Calculated properties

PBEsol predicts that SrOsF6 (space group R-3) has a lowest optical phonon at the zone centre (negative if imaginary) of 75.69 cm⁻¹.
TPSSh predicts that Rb2CdGeSe4 (space group I-4) (same cell size and shape as K2CdGeSe4) has a theoretical smallest direct gap of 2.518 eV and a median energy of the optical transitions of 6.179 eV.
HSE06 predicts that Pb5SnS3Te3 (space group P3m1) (-2.4% uniaxial strain along [0001]) has a theoretical band gap of 0.7 eV.
r2SCAN-L predicts that LaScPd2InGa (space group P2/m) has a density of states within about 0.4 eV of the Fermi level of 0.706 states/eV per atom.